Simulation summary

crystal & functional & remark & result \\
\hline
amorphous Si89Zr11 oxynitride with 40% N & r²SCAN+rVV10 & a learned potential made the glass & mean Z*_N -2.26 e; mean Z*_O -1.92 e; mean Z*_Si 3.31 e; mean Z*_Zr 4.32 e \\
amorphous Y$_{0.37}$Hf$_{0.33}$Zr$_{0.3}$O$_{1.815}$ & r²SCAN+rVV10 & a learned potential made the glass & gravimetric density 6.655 g/cc; Young's modulus 133.486 GPa; average cation coordination number 6.435; average bond length 2.186 Å; E$_{form}$ -3.763 eV/atom \\